{"compound": "LaRh2In2B", "space_group": "P4/mmm", "method": "PBEsol+DMFT", "largest long-lived d-shell local moment in the paramagnetic state [Bohr magnetons]": 0.129, "maximum equal-time d-shell moment [Bohr magnetons]": 1.215, "quasiparticle mass renormalization": 1.120}
{"compound": "Nb2Hf2C3N", "space_group": "Pmmm", "method": "PBEsol+DMFT", "largest long-lived d-shell local moment in the paramagnetic state [Bohr magnetons]": 0.036, "maximum equal-time d-shell moment [Bohr magnetons]": 1.642, "quasiparticle mass renormalization": 1.043}
{"compound": "intermetallic CrIn4", "space_group": "Im-3m", "method": "PBEsol+DMFT", "largest long-lived d-shell local moment in the paramagnetic state [Bohr magnetons]": 0.556, "maximum equal-time d-shell moment [Bohr magnetons]": 2.261, "quasiparticle mass renormalization": 1.639}
{"compound": "titanium bismuth sulfide TiBiS2", "space_group": "P-6m2", "system": "strained +5.4% in shear between [11-20] and [0001]", "method": "PBEsol+DMFT", "largest long-lived d-shell local moment in the paramagnetic state [Bohr magnetons]": 0.385, "maximum equal-time d-shell moment [Bohr magnetons]": 1.558, "quasiparticle mass renormalization": 1.316}
{"compound": "manganese tungsten boride Mn3WB8", "space_group": "Fmmm", "method": "PBEsol+DMFT", "largest long-lived d-shell local moment in the paramagnetic state [Bohr magnetons]": 2.624, "maximum equal-time d-shell moment [Bohr magnetons]": 3.034}
{"compound": "intermetallic HfTiCu", "space_group": "P4/nmm", "method": "PBEsol+DMFT", "largest long-lived d-shell local moment in the paramagnetic state [Bohr magnetons]": 0.097, "maximum equal-time d-shell moment [Bohr magnetons]": 1.669, "quasiparticle mass renormalization": 1.080}
{"compound": "intermetallic IrRh5Ni3", "space_group": "P31m", "system": "in the unit cell of Co5IrNi3", "method": "PBEsol+DMFT", "largest long-lived d-shell local moment in the paramagnetic state [Bohr magnetons]": 0.167, "maximum equal-time d-shell moment [Bohr magnetons]": 1.267, "quasiparticle mass renormalization": 1.367}
{"compound": "strontium copper oxide SrCu2O3", "space_group": "Pmmn", "method": "PBEsol+DMFT", "largest long-lived d-shell local moment in the paramagnetic state [Bohr magnetons]": 0.789, "maximum equal-time d-shell moment [Bohr magnetons]": 0.918}
{"compound": "intermetallic V2CrW3Pt6", "space_group": "C2/m", "method": "PBEsol+DMFT", "remark": "not the ground state", "largest long-lived d-shell local moment in the paramagnetic state [Bohr magnetons]": 1.382, "maximum equal-time d-shell moment [Bohr magnetons]": 2.463, "quasiparticle mass renormalization": 1.542}
{"compound": "Sr2Pd2Mn2SiGe3", "space_group": "C2", "method": "PBEsol+DMFT", "largest long-lived d-shell local moment in the paramagnetic state [Bohr magnetons]": 2.906, "maximum equal-time d-shell moment [Bohr magnetons]": 3.220}
{"compound": "intermetallic Hf2Mo", "space_group": "Cmcm", "system": "in the unit cell of Ta2Mo", "method": "PBEsol+DMFT", "largest long-lived d-shell local moment in the paramagnetic state [Bohr magnetons]": 0.141, "maximum equal-time d-shell moment [Bohr magnetons]": 1.706, "quasiparticle mass renormalization": 1.058}
{"compound": "intermetallic CaMn2Bi2", "space_group": "P2_1/m", "method": "PBEsol+DMFT", "remark": "not the ground state", "largest long-lived d-shell local moment in the paramagnetic state [Bohr magnetons]": 3.511, "maximum equal-time d-shell moment [Bohr magnetons]": 3.659}
{"compound": "Cu3Au-type Ni3Mn", "system": "+2% uniaxial strain parallel to [110]", "method": "PBEsol+DMFT", "largest long-lived d-shell local moment in the paramagnetic state [Bohr magnetons]": 3.461, "maximum equal-time d-shell moment [Bohr magnetons]": 3.637}
{"compound": "TiVCN", "space_group": "R3m", "system": "at a pressure of 7.5 GPa", "method": "PBEsol+DMFT", "largest long-lived d-shell local moment in the paramagnetic state [Bohr magnetons]": 0.176, "maximum equal-time d-shell moment [Bohr magnetons]": 1.750, "quasiparticle mass renormalization": 1.238}
{"compound": "intermetallic HfFe5", "space_group": "Cmmm", "method": "PBEsol+DMFT", "largest long-lived d-shell local moment in the paramagnetic state [Bohr magnetons]": 2.040, "maximum equal-time d-shell moment [Bohr magnetons]": 2.479}
{"compound": "MgRhPtAl", "space_group": "F-43m", "method": "PBEsol+DMFT", "largest long-lived d-shell local moment in the paramagnetic state [Bohr magnetons]": 0.082, "maximum equal-time d-shell moment [Bohr magnetons]": 1.062, "quasiparticle mass renormalization": 1.077}
{"compound": "indium nickel vanadium bromide InNiVBr6", "space_group": "P312", "method": "PBEsol+DMFT", "remark": "not the ground state", "largest long-lived d-shell local moment in the paramagnetic state [Bohr magnetons]": 2.979, "maximum equal-time d-shell moment [Bohr magnetons]": 3.119}
{"compound": "intermetallic CoPt3Al4", "space_group": "R3", "system": "at a pressure of 6 GPa", "method": "PBEsol+DMFT", "largest long-lived d-shell local moment in the paramagnetic state [Bohr magnetons]": 0.464, "maximum equal-time d-shell moment [Bohr magnetons]": 1.390, "quasiparticle mass renormalization": 1.413}
{"compound": "intermetallic Mn3Co", "space_group": "Pmmm", "method": "PBEsol+DMFT", "largest long-lived d-shell local moment in the paramagnetic state [Bohr magnetons]": 0.810, "maximum equal-time d-shell moment [Bohr magnetons]": 2.197, "quasiparticle mass renormalization": 1.907}
{"compound": "intermetallic Zr3Pt2NiGa3", "space_group": "P-62m", "method": "PBEsol+DMFT", "largest long-lived d-shell local moment in the paramagnetic state [Bohr magnetons]": 0.038, "maximum equal-time d-shell moment [Bohr magnetons]": 1.023, "quasiparticle mass renormalization": 1.029}
{"compound": "TiW2SiC4", "space_group": "P3m1", "system": "(0001) biaxial strain, ε = +1%", "method": "PBEsol+DMFT", "largest long-lived d-shell local moment in the paramagnetic state [Bohr magnetons]": 0.069, "maximum equal-time d-shell moment [Bohr magnetons]": 1.476, "quasiparticle mass renormalization": 1.019}
{"compound": "V2CSn", "space_group": "R-3m", "method": "PBEsol+DMFT", "largest long-lived d-shell local moment in the paramagnetic state [Bohr magnetons]": 0.255, "maximum equal-time d-shell moment [Bohr magnetons]": 1.826, "quasiparticle mass renormalization": 1.263}
{"compound": "intermetallic V3W5", "space_group": "Im-3m", "system": "(110) biaxial strain, ε = -1.5%", "method": "PBEsol+DMFT", "largest long-lived d-shell local moment in the paramagnetic state [Bohr magnetons]": 0.118, "maximum equal-time d-shell moment [Bohr magnetons]": 1.779, "quasiparticle mass renormalization": 1.086}
{"compound": "intermetallic Hf2Mn3Ir", "space_group": "R-3m", "system": "(11-20) biaxial strain, ε = -3%", "method": "PBEsol+DMFT", "remark": "not the ground state", "largest long-lived d-shell local moment in the paramagnetic state [Bohr magnetons]": 1.735, "maximum equal-time d-shell moment [Bohr magnetons]": 2.594, "quasiparticle mass renormalization": 3.275}